DFT results

Compound; System; Theory; Remark; ¹¹⁵In quadrupole coupling C_Q (eQV_zz/h) [MHz]
low-density amorphous structure of InGaZnO4 at 5.24 grams per cubic centimetre; In atom (bonded to 5 O at 2.08 to 2.17 Å), undefected host, quenched structure no. 1; r2SCAN with semicore states; "such values missed their lab check, which had only other elements; a learned potential made the glass"; -224